PBE0-D3(BJ)/SMD//B3LYP-D4 with no outer waters and a literature proton hydration energy gives the ionization of neutral Co(C6H4O2)(H2O)4 in water yielding the Co(C6H4O2)(OH)(H2O)⁻ anion, H⁺ and 2 H2O (ligand, in any protonation state: catecholate) (remark: the same calculation in ωB97M-V/SMD missed its lab check; the method's mean absolute error on like measurements is 4.1 log units) a dissociation constant (pKa, 25 °C) of 10.2.

ωB97M-V/SMD//B3LYP-D4 with no outer waters and a literature proton hydration energy gives the aqueous equilibrium HF ⇌ F⁻ + H⁺ (remark: this method missed its lab check; the method's mean absolute error on like measurements is 3.0 log units) a dissociation constant (pKa, 25 °C) of 11.4 and a standard Gibbs free energy change for the reaction at 25 °C of 64.8 kJ mol⁻¹.

PBE0-D3(BJ)/SMD//B3LYP-D4 with no outer waters and a literature proton hydration energy gives the acid dissociation [Ge(H3SiO4)(OH)4]⁻ ⇌ [Ge(H2SiO4)(OH)4]²⁻ + H⁺ in aqueous solution (ligand, in any protonation state: silicate) (remark: the same calculation in ωB97M-V/SMD missed its lab check; the method's mean absolute error on like measurements is 4.1 log units) a dissociation constant (pKa, 25 °C) of 18.3.

ωB97M-V/SMD//B3LYP-D4 with no outer waters and a literature proton hydration energy predicts that the solution-phase ionization [AsO2(HO2)2]⁻ + H2O ⇄ [AsO2(HO2)2(OH)]²⁻ + H⁺ (solvent: water) (ligand, in any protonation state: peroxide) (remark: this method missed its lab check; the method's mean absolute error on like measurements is 4.1 log units) has a dissociation constant (pKa, 25 °C) of 11.5 and a standard Gibbs free energy change for the reaction at 25 °C of 65.4 kJ mol⁻¹.

ωB97M-V/SMD//B3LYP-D4 with no outer waters and a literature proton hydration energy predicts that the aqueous equilibrium C6H7NO6²⁻ ⇌ C6H6NO6³⁻ + H⁺ (ligand, in any protonation state: nitrilotriacetate) (remark: this method missed its lab check; the method's mean absolute error on like measurements is 3.0 log units) has a dissociation constant (pKa, 25 °C) of 15.0 and a standard Gibbs free energy change for the reaction at 25 °C of 85.7 kJ mol⁻¹.

DLPNO-CCSD(T)/CBS//B3LYP-D4 plus ωB97M-V/SMD solvation with no outer waters and a literature proton hydration energy predicts that the acid dissociation [Sn(HO2)(OH)3(H2O)2] ⇌ [Sn(HO2)(OH)4(H2O)]⁻ + H⁺ in water (ligand, in any protonation state: peroxide) (remark: the same calculation in ωB97M-V/SMD missed its lab check; the method's mean absolute error on like measurements is 4.4 log units) has a dissociation constant (pKa, 25 °C) of 4.6.

PBE0-D3(BJ)/SMD//B3LYP-D4 with no outer waters and a literature proton hydration energy gives the acid dissociation [Hf(OH)4(H2O)2] ⇌ [Hf(OH)5(H2O)]⁻ + H⁺ in water (remark: the same calculation in ωB97M-V/SMD missed its lab check; the method's mean absolute error on like measurements is 4.1 log units) a dissociation constant (pKa, 25 °C) of 10.7.

r²SCAN-D4/SMD//B3LYP-D4 with no outer waters and a literature proton hydration energy gives the acid–base equilibrium [Ru(OH)(H2O)5]²⁺ ⇌ H⁺ + [Ru(OH)2(H2O)4]⁺ in aqueous medium (remark: the same calculation in ωB97M-V/SMD missed its lab check; the method's mean absolute error on like measurements is 4.0 log units) a dissociation constant (pKa, 25 °C) of -0.9.

ωB97M-V/SMD//B3LYP-D4 with 12 explicit outer waters plus a DLPNO-CCSD(T) correction found without them predicts that the aqueous-phase deprotonation step [WO(C4H4O6)(OH)2(H2O)] → [WO2(C4H4O6)(OH)]⁻ + H2O + H⁺ (ligand, in any protonation state: L-tartrate) (remark: the same calculation in ωB97M-V/SMD missed its lab check; the method's mean absolute error on like measurements is 1.9 log units) has a dissociation constant (pKa, 25 °C) of -1.9.

r²SCAN-D4/SMD//B3LYP-D4 with no outer waters and a literature proton hydration energy gives the aqueous equilibrium [MoO2Cl2(H2O)2] ⇌ [MoO2Cl2(OH)(H2O)]⁻ + H⁺ (remark: the same calculation in ωB97M-V/SMD missed its lab check; the method's mean absolute error on like measurements is 4.0 log units) a dissociation constant (pKa, 25 °C) of -0.8.

DLPNO-CCSD(T)/CBS//B3LYP-D4 plus ωB97M-V/SMD solvation with no outer waters and a literature proton hydration energy gives the aqueous-phase deprotonation step [Y(OH)3(H2O)4] → [Y(OH)4(H2O)2]⁻ + H2O + H⁺ (remark: the same calculation in ωB97M-V/SMD missed its lab check; the method's mean absolute error on like measurements is 4.4 log units) a dissociation constant (pKa, 25 °C) of 13.5.

r²SCAN-D4/SMD//B3LYP-D4 with no outer waters and a literature proton hydration energy gives the aqueous equilibrium [ZnF3(H2O)2]⁻ ⇌ [ZnF3(OH)]²⁻ + H2O + H⁺ (remark: the same calculation in ωB97M-V/SMD missed its lab check; the method's mean absolute error on like measurements is 4.0 log units) a dissociation constant (pKa, 25 °C) of 11.3.

LC-ωPBE-D3(BJ)/SMD//B3LYP-D4 with no outer waters and a literature proton hydration energy gives the acid–base equilibrium [Ru(C2H3O2)(H2O)5]²⁺ ⇌ H⁺ + [Ru(C2H3O2)(OH)(H2O)4]⁺ in aqueous medium (ligand, in any protonation state: acetate) (remark: the same calculation in ωB97M-V/SMD missed its lab check; the method's mean absolute error on like measurements is 4.1 log units; a structure keeps a stray imaginary mode) a dissociation constant (pKa, 25 °C) of -0.8.

PBE0-D3(BJ)/SMD//B3LYP-D4 with 12 explicit outer waters gives the acid dissociation [MoO3(OH)]⁻ ⇌ [MoO4]²⁻ + H⁺ in aqueous solution (remark: the same calculation in ωB97M-V/SMD missed its lab check; the method's mean absolute error on like measurements is 2.2 log units) a dissociation constant (pKa, 25 °C) of 4.1.

r²SCAN-D4/SMD//B3LYP-D4 with 12 explicit outer waters gives the aqueous equilibrium C6H6O7²⁻ ⇌ C6H5O7³⁻ + H⁺ (ligand, in any protonation state: citrate) (remark: the method's mean absolute error on like measurements is 2.0 log units) a dissociation constant (pKa, 25 °C) of 6.2.

r²SCAN-D4/SMD//B3LYP-D4 with 12 explicit outer waters predicts that the aqueous equilibrium [Cd(OH)(H2O)5]⁺ ⇌ [Cd(OH)2(H2O)4] + H⁺ (remark: the same calculation in ωB97M-V/SMD missed its lab check; the method's mean absolute error on like measurements is 2.6 log units) has a dissociation constant (pKa, 25 °C) of 7.4.

ωB97M-V/C-PCM//B3LYP-D4 with no outer waters and a literature proton hydration energy predicts that the acid dissociation [Si(C4H4O6)(OH)3]⁻ ⇌ [Si(C4H3O6)(OH)3]²⁻ + H⁺ in aqueous solution (ligand, in any protonation state: L-tartrate) (remark: the same calculation in ωB97M-V/SMD missed its lab check) has a dissociation constant (pKa, 25 °C) of 4.8.

ωB97M-V/C-PCM//B3LYP-D4 with no outer waters and a literature proton hydration energy gives the acid dissociation [PtCl3(H2O)]⁻ ⇌ [PtCl3(OH)]²⁻ + H⁺ in aqueous solution (remark: the same calculation in ωB97M-V/SMD missed its lab check) a dissociation constant (pKa, 25 °C) of 8.1.

PBE0-D3(BJ)/SMD//B3LYP-D4 with no outer waters and a literature proton hydration energy gives the aqueous equilibrium [In(C3H4N2)(H2O)5]³⁺ ⇌ [In(C3H4N2)(OH)(H2O)4]²⁺ + H⁺ (ligand, in any protonation state: imidazole) (remark: the same calculation in ωB97M-V/SMD missed its lab check; the method's mean absolute error on like measurements is 4.1 log units) a dissociation constant (pKa, 25 °C) of 1.7.

r²SCAN-D4/SMD//B3LYP-D4 with 12 explicit outer waters gives the aqueous equilibrium [AlF3(H2O)3] ⇌ [AlF3(OH)(H2O)]⁻ + H2O + H⁺ (remark: the same calculation in ωB97M-V/SMD missed its lab check; the method's mean absolute error on like measurements is 2.6 log units) a dissociation constant (pKa, 25 °C) of 7.4.

ωB97M-V/SMD//B3LYP-D4 with no outer waters and a literature proton hydration energy predicts that the acid dissociation [Rh(OH)2(H2O)4]⁺ ⇌ [Rh(OH)3(H2O)3] + H⁺ in water (remark: this method missed its lab check; the method's mean absolute error on like measurements is 4.1 log units) has a dissociation constant (pKa, 25 °C) of 4.8 and a standard Gibbs free energy change for the reaction at 25 °C of 27.2 kJ mol⁻¹.

r²SCAN-D4/SMD//B3LYP-D4 with 12 explicit outer waters gives the acid dissociation [CrCl2(H2O)4]⁺ ⇌ [CrCl2(OH)(H2O)3] + H⁺ in water (remark: the same calculation in ωB97M-V/SMD missed its lab check; the method's mean absolute error on like measurements is 2.6 log units) a dissociation constant (pKa, 25 °C) of 4.1.

ωB97M-V/SMD//B3LYP-D4 with no outer waters and a literature proton hydration energy predicts that the acid–base equilibrium [Ir(OH)2(H2O)4]²⁺ ⇌ H⁺ + [Ir(OH)3(H2O)3]⁺ in aqueous medium (remark: this method missed its lab check; the method's mean absolute error on like measurements is 4.1 log units) has a dissociation constant (pKa, 25 °C) of -3.9 and a standard Gibbs free energy change for the reaction at 25 °C of -22.4 kJ mol⁻¹.

ωB97M-V/SMD//B3LYP-D4 with no outer waters and a literature proton hydration energy predicts that the acid dissociation [MoO2(C6H6O7)(OH)]⁻ ⇌ [MoO2(C6H5O7)(OH)]²⁻ + H⁺ in aqueous solution (ligand, in any protonation state: citrate) (remark: this method missed its lab check; the method's mean absolute error on like measurements is 4.1 log units) has a dissociation constant (pKa, 25 °C) of 1.3 and a standard Gibbs free energy change for the reaction at 25 °C of 7.5 kJ mol⁻¹.

DLPNO-CCSD(T)/CBS//B3LYP-D4 plus ωB97M-V/SMD solvation with no outer waters and a literature proton hydration energy gives the aqueous equilibrium [Pb(NH3)2(H2O)2]²⁺ ⇌ [Pb(NH3)2(OH)(H2O)]⁺ + H⁺ (remark: the same calculation in ωB97M-V/SMD missed its lab check; the method's mean absolute error on like measurements is 4.4 log units) a dissociation constant (pKa, 25 °C) of 7.9.

ωB97M-V/C-PCM//B3LYP-D4 with no outer waters and a literature proton hydration energy gives the acid dissociation [WO2(O2)(OH)]⁻ ⇌ [WO3(O2)]²⁻ + H⁺ in aqueous solution (ligand, in any protonation state: peroxide) (remark: the same calculation in ωB97M-V/SMD missed its lab check) a dissociation constant (pKa, 25 °C) of 13.6.

PBE0-D3(BJ)/SMD//B3LYP-D4 with 12 explicit outer waters predicts that the solution equilibrium C6H5NO2 ⇄ C6H4NO2⁻ + H⁺ (solvent: water) (ligand, in any protonation state: picolinate) (remark: the method's mean absolute error on like measurements is 1.6 log units) has a dissociation constant (pKa, 25 °C) of 4.5.

PBE0-D3(BJ)/SMD//B3LYP-D4 with 12 explicit outer waters predicts that the acid dissociation [TeO2(OH)(H2O)]⁻ ⇌ [TeO2(OH)2]²⁻ + H⁺ in aqueous solution (remark: the same calculation in ωB97M-V/SMD missed its lab check; the method's mean absolute error on like measurements is 2.2 log units) has a dissociation constant (pKa, 25 °C) of 11.6.

PBE0-D3(BJ)/SMD//B3LYP-D4 with no outer waters and a literature proton hydration energy predicts that the aqueous-phase deprotonation step [Fe(OH)2(H2O)3] → [Fe(OH)3(H2O)]⁻ + H2O + H⁺ (remark: the same calculation in ωB97M-V/SMD missed its lab check; the method's mean absolute error on like measurements is 4.1 log units) has a dissociation constant (pKa, 25 °C) of 14.7.

PBE0-D3(BJ)/SMD//B3LYP-D4 with no outer waters and a literature proton hydration energy gives the acid dissociation [CdCl(H2O)5]⁺(aq) ⇌ [CdCl(OH)(H2O)3](aq) + H2O + H⁺(aq) (remark: the same calculation in ωB97M-V/SMD missed its lab check; the method's mean absolute error on like measurements is 4.1 log units) a dissociation constant (pKa, 25 °C) of 11.1.

ωB97M-V/SMD//B3LYP-D4 with no outer waters and a literature proton hydration energy predicts that the acid–base equilibrium [InCl(H2O)5]²⁺ ⇌ H⁺ + [InCl(OH)(H2O)4]⁺ in aqueous medium (remark: this method missed its lab check; the method's mean absolute error on like measurements is 4.1 log units) has a dissociation constant (pKa, 25 °C) of 0.4 and a standard Gibbs free energy change for the reaction at 25 °C of 2.2 kJ mol⁻¹.

PBE0-D3(BJ)/SMD//B3LYP-D4 with 12 explicit outer waters gives the reaction [Ru(C2H8N2)(H2O)4]³⁺ ⇌ [Ru(C2H8N2)(OH)(H2O)3]²⁺ + H⁺ in aqueous solution (ligand, in any protonation state: ethylenediamine) (remark: the same calculation in ωB97M-V/SMD missed its lab check; the method's mean absolute error on like measurements is 2.2 log units) a dissociation constant (pKa, 25 °C) of -0.5.